Simulation summary

optPBE-vdW run on SrIr2Zn (R-3m) finished: density of states N(E) averaged over approximately E_F ± 0.4 eV = 0.707 states/eV per atom
r2SCAN+SOC run on Al2GaHf (I4/mmm, No. 139), cadmium atom occupying an aluminum lattice site, 1 in 18 finished: density of states N(E) averaged over approximately E_F ± 0.4 eV = 0.306 states/eV per atom